Calculated properties

cotunnite-type ZrO2 [Pnma] / DFT (PBE) / density: 6.62 g/cm³ / energy above competing phases: 115 meV/atom / cohesive energy: 7.45 eV/atom [experiment: ZrO2 (baddeleyite, P21/c): density = 5.82 g/cm³ (measured specific gravity, natural mineral); ZrO2 (phase not stated): cohesive energy = 7.7 eV per atom (heat of atomization, solid oxide)]